DFT results

In2SeS, 2D slab, biaxial in-plane strain ε = +1.2% by GGA-PBEsol → E_strain 2.096 meV per atom, mean in-plane 2D stress (positive = tensile) 0.871 N/m